Calculated properties

[rev-vdW-DF2] elementary step *MoCl5 + *SiH3 → *MoCl4 + *SiH3Cl on the Mo(110) surface (remark: this method missed its lab check; only an estimate, as no saddle converged; further bonds break past the saddle): activation barrier from the separately adsorbed reactants = 0.60 eV
[optB88-vdW//rev-vdW-DF2] the reaction WOCl4* + SiCl3* → WOCl3* + SiCl4* on Si-terminated tetragonal WSi2(112) (remark: the same calculation in rev-vdW-DF2 missed its lab check; a lower path, on which other bonds change too, may exist; the barrier may be far too high, as the path may not begin at the reactant's lowest pose; further bonds break past the saddle): activation barrier from the separately adsorbed reactants = 2.53 eV